First-principles data

## monoclinic PtCa₄ (P2/m, monoclinic)
r2SCAN results
atomic volume: 36.9 A^3/atom

## tetragonal HfLaAs (P4/nmm, tetragonal)
MS-PBEl results
E_f: -0.95 eV per atom